[r2SCAN+U] CrFeLa₂O₆ [No. 14]: rigidity modulus = 91 GPa, Young's modulus = 234 GPa
[r2SCAN] Zn₃Rh₂Ni [No. 123]: 300 K resistivity of 8-nm-wide square nanowires calculated with the r²SCAN functional = 17.1 micro-ohm cm
[r2SCAN+rVV10] α-GaGeTe: enthalpy of formation = -0.3 eV per atom
[r2SCAN+rVV10, Reuss's bound at 300 K] CuGeAsTe [No. 160]: r2SCAN+rVV10 bulk modulus (Reuss average) at room temperature = 63.2 GPa